1. amorphous Al$_2$O$_3$ with 7.2×10¹⁴ OH/cm², reaction Mo(CO)6 → Mo(CO)5* + CO at a full inhibitor layer of pyridine (bound by pyridine → pyridine*; 0.9 per nm²), A = 1.11 nm², P = 10 Pa: transition-state theory on ωB97M-V//r2SCAN+rVV10 (remark: not checked against measurements; one patch of a glass that a learned potential made; the slab has a lower form; with estimated vibrations) Arrhenius activation energy of the reaction from the adsorbed state at 250 °C 1.18 eV, lg(k/s⁻¹) for the reaction starting from the adsorbed state, 250 °C 0.9, log10 of the reverse rate constant in s⁻¹ at 250 °C 6.3, log10 γ (γ = reaction probability per collision) at 250 °C -7.5
2. amorphous SiO$_2$ with 4.1×10¹⁴ OH/cm², reaction [C4H10O2Si]H* + RuO4 → [C4H10O2Si]ORuO2(OH)* at a full inhibitor layer of butyltrihydroxysilane (bound by Si(nBu)(OH)3 + H* → SiC4H11O2* + H2O; 2.8 per nm²), less one molecule per cell,, A = 1.45 nm², P = 10 Pa: transition-state theory on optB88-vdW//r2SCAN+rVV10 (remark: not checked against measurements; an unconfirmed saddle; one patch of a glass that a learned potential made; the slab has a lower form; with estimated vibrations) Arrhenius activation energy of the reaction from the adsorbed state at 250 °C 1.05 eV, lg(k/s⁻¹) for the reaction starting from the adsorbed state, 250 °C 1.5, log10 of the reverse rate constant in s⁻¹ at 250 °C -3.5, log10 γ (γ = reaction probability per collision) at 250 °C -7.9
3. bare Ru(0001) surface, reaction MoCl5 → MoCl4* + Cl* at a full inhibitor layer of trimethoxy(propyl)silane (bound by Si(nPr)(OMe)3 → SiC6H15O3* + ½ H2; 1.9 per nm²), A = 1.57 nm², P = 10 Pa: transition-state theory on optB88-vdW//r2SCAN+rVV10 (remark: not checked against measurements; an unconfirmed saddle; its electronic state is in doubt; the inhibitors move aside, over an unknown barrier; with estimated vibrations) Arrhenius activation energy of the reaction from the adsorbed state at 400 °C 0.08 eV, lg(k/s⁻¹) for the reaction starting from the adsorbed state, 400 °C 12.6, log10 of the forward rate per site in s⁻¹ at 400 °C, ignoring the reverse reaction 4.1
4. amorphous Si$_3$N$_4$ with 4.3 NH$_2$ and 4.3 NH per 100 Å² of surface, reaction N-H* + Hf(NMe2)4 → N-Hf(NMe2)3* + HNMe2 (Hf(NMe2)4 = tetrakis(dimethylamido)hafnium) at a full inhibitor layer of methanesulfonic acid (bound by MeSO3H + NH2* → CH3SO3* + NH3; 3.4 per nm²), A = 1.16 nm², P = 10 Pa: transition-state theory on r2SCAN+rVV10 (remark: not checked against measurements; its edge-sharing tetrahedra may be unusually reactive; one patch of a glass that a learned potential made; the slab has a lower form; with estimated vibrations) Arrhenius activation energy of the reaction from the adsorbed state at 250 °C 2.10 eV, base-10 logarithm of the Arrhenius A factor for reaction from the adsorbed precursor state in s⁻¹ at 250 °C 13.1, lg(k/s⁻¹) for the reaction starting from the adsorbed state, 250 °C -7.2, log10 γ (γ = reaction probability per collision) at 250 °C -23.6
5. bare W(110) surface, reaction HfCl4 → HfCl3* + Cl* at a full inhibitor layer of C6H6 (bound by C6H6 → C6H5* + ½ H2; 2.7 per nm²), A = 1.48 nm², P = 10 Pa: transition-state theory on optB88-vdW//r2SCAN+rVV10 (remark: not checked against measurements; from a constrained structure, not a true saddle; the top may be a constrained point on the way into the layer; with estimated vibrations) Arrhenius activation energy of the reaction from the adsorbed state at 250 °C 0.30 eV, lg(k/s⁻¹) for the reaction starting from the adsorbed state, 250 °C 10.2, log10 of the reverse rate constant in s⁻¹ at 250 °C 12.4, log10 of the forward rate per site in s⁻¹ at 250 °C, ignoring the reverse reaction 2.0
6. bare Cu(111) surface, reaction C5H9O2* + H2 → tBuCOOH + H* at a full inhibitor layer of pivalic acid (bound by tBuCOOH → C5H9O2* + ½ H2; 3.4 per nm²), A = 1.48 nm², P = 10 Pa: transition-state theory on r2SCAN+rVV10 (remark: this method missed its lab check on layers' densities and losses) Arrhenius activation energy of the reaction from the adsorbed state at 250 °C 0.64 eV, base-10 logarithm of the Arrhenius A factor for reaction from the adsorbed precursor state in s⁻¹ at 250 °C 11.9, lg(k/s⁻¹) for the reaction starting from the adsorbed state, 250 °C 5.7, log10 of the reverse rate constant in s⁻¹ at 250 °C 8.8, Arrhenius activation energy of the gaseous product's desorption step, 250 °C 0.60 eV, log10 of the product desorption prefactor in s⁻¹ (250 °C) 17.9
7. pristine TiN(100), reaction Mo(cht)(CO)3 → C10H7MoO3* + H* (by C-H scission, on the surface's metal atoms; Mo(cht)(CO)3 = tricarbonyl(cycloheptatriene)molybdenum) at a full inhibitor layer of acetic acid (bound by AcOH → C2H3O2* + ½ H2; 5.6 per nm²), A = 1.78 nm², P = 10 Pa: transition-state theory on r2SCAN+rVV10 (remark: not checked against measurements; from a constrained structure, not a true saddle; with estimated vibrations) Arrhenius activation energy of the reaction from the adsorbed state at 250 °C 3.94 eV, base-10 logarithm of the Arrhenius A factor for reaction from the adsorbed precursor state in s⁻¹ at 250 °C 10.8, lg(k/s⁻¹) for the reaction starting from the adsorbed state, 250 °C -27.1, log10 γ (γ = reaction probability per collision) at 250 °C -40.0
8. hydroxylated rutile SnO2(110), with 4.7 terminal OH and 4.7 bridging OH per nm², reaction OH* + BuSH → SBu* + H2O (BuSH = butanethiol), 1.29 nm² cell, gas at 10 Pa: transition-state theory on optB88-vdW//r2SCAN+rVV10 (remark: r2SCAN+rVV10 missed its lab check on sticking probabilities; sensitive to the slab's thickness) Arrhenius activation energy of the reaction from the adsorbed state at 250 °C 1.16 eV, lg(k/s⁻¹) for the reaction starting from the adsorbed state, 250 °C 0.2, log10 of the reverse rate constant in s⁻¹ at 250 °C 0.5, log10 γ (γ = reaction probability per collision) at 250 °C -10.3